Simulation summary

Within MS-B86bl, Sc3IrGa2AlGe2 [Amm2] is found to have a formation energy per atom of -0.85 eV/atom.
InGa5As6 [Pmm2] was studied in rev-vdW-DF2 (remark: doubtful: it includes the strain energy of another functional's geometry), where its formation energy per atom equals -0.28 eV/atom.
ZrTiAg [I4mm] was studied in PET-OMat-S (machine-learned potential), where its C44 equals 57.34 GPa, its Poisson's ratio ν_H in the Hill approximation equals 0.327, its isotropic aggregate V_P equals 4.638 km/s, its polycrystalline transverse sound velocity equals 2.350 km/s and its Debye temperature derived from elastic moduli equals 291.8 K.
CaHfGeO5 [C2/c] (+1% biaxial strain in the (001) plane) was studied in PBEsol, where its average ε_∞ equals 3.835 and its mean long-wavelength refractive index equals 1.958.
LaNiBi [F-43m] (+2.4% shear strain between [001] and [110]) was studied in HISS+SOC, where its computed direct band gap equals 0.939 eV, its ΔE vs. the undeformed cell equals 1.281 meV per atom and its shear component of the stress tensor equals 0.685 GPa.
Ti3Ir2PdAl3 [P-62m] was studied in SevenNet-l3i5 (machine-learned potential), where its C44 equals 41.94 GPa, its Poisson's ratio ν_H in the Hill approximation equals 0.383, its isotropic aggregate V_P equals 5.029 km/s, its polycrystalline transverse sound velocity equals 2.192 km/s and its Debye temperature derived from elastic moduli equals 296.8 K.
Within PBEsol, Hf2GaO [R3m] is found to have a formation energy per atom of -1.38 eV/atom.
Within PBEsol, ordered Cs0.4Na0.6H [C2/m] is found to have a static relative permittivity of 11.5.